{"formula": "nickel tungstate(001) slab", "sg": "P21/c", "case": "10.0 Å thick layer", "xc": "HSE", "largest local spin magnetic moment μ_spin [μB]": 1.727}
{"formula": "CeAgGe", "case": "film, in (11-20) orientation,, roughly 9 angstroms thick", "xc": "GGA-PBEsol", "largest local spin magnetic moment μ_spin [μB]": 0.870}
{"formula": "Ni2Ge3O8(110) slab", "sg": "C2/m", "case": "9.8 Å thick layer", "xc": "HSE", "largest local spin magnetic moment μ_spin [μB]": 1.743}
{"formula": "tetradymite-type Sb2SeTe2", "sg": "R-3m", "case": "Ti substituting for Sb, 1 in 14", "xc": "HSE06+D3(BJ)", "largest local spin magnetic moment μ_spin [μB]": 0.830}
{"formula": "Ta2GeO6", "sg": "Cc", "case": "In on the Ge site, 1 out of 4", "xc": "r²SCAN", "remark": "doubtful", "largest local spin magnetic moment μ_spin [μB]": 0.224}
{"formula": "ilmenite-type magnesium metasilicate", "case": "Ir on the Mg site, 1 out of 14", "xc": "r²SCAN", "remark": "doubtful: differences from other cells or methods may come from unequal k-meshes, smearings or other settings", "largest local spin magnetic moment μ_spin [μB]": 0.702}
{"formula": "Cu6GaO8", "sg": "I4/mmm", "case": "Co on the Cu site, 1 out of 12", "xc": "r²SCAN", "largest local spin magnetic moment μ_spin [μB]": 1.283}
{"formula": "CdCoC2O6", "sg": "R-3", "xc": "r²SCAN", "largest local spin magnetic moment μ_spin [μB]": 2.668}